Calculated properties

GaRu$_3$ in P6$_3$/mmc, no. 194 was studied in MACE-MPA-0 (machine-learned potential) (remark: without LO-TO splitting), where its highest Γ-point phonon frequency equals 208 cm⁻¹.

Within PBEsol, MgO$_5$Zr$_2$ in Cmcm, no. 63 (remark: without LO-TO splitting) is found to have a highest Γ-point phonon frequency of 719 cm⁻¹.

Cl$_2$LaN$_2$Nb in R3m, no. 160 was studied in PET-OMat-S+D3(BJ) (machine-learned potential) (remark: without LO-TO splitting), where its highest Γ-point phonon frequency equals 787 cm⁻¹.

GaInS$_2$ in R3m, no. 160 was studied in vdW-DF (remark: without LO-TO splitting), where its highest Γ-point phonon frequency equals 303 cm⁻¹.